compound  symmetry  system  theory  result
As1 Cs1 Se2  No. 61  germanium-on-arsenic substitution, under the most favorable growth conditions for the defect  r2SCAN+rVV10 with HSE06 band edges  formation energy (E_F = E_g/2) 0.84 eV
O6 Sb1 Sc1 Sr2  No. 14  fluorine-on-oxygen substitution, at (0.2, 0.01, 0.26) on a 4e lattice site  r2SCAN with HSE06 band edges  PL FWHM (300 K, hole capture, initial charge -1) 0.77 eV
Na2VO(P2O7)  P21/c  (010) surface, ending in O over Na, from the bulk band edges  HSE06 hybrid DFT  electron affinity 2.65 eV
K1 Na1 Te1  No. 62  fluorine-on-tellurium substitution  r2SCAN+rVV10 with HSE06 band edges  unpaired electron count at charge +1 0.00; unpaired electron count at charge 0 1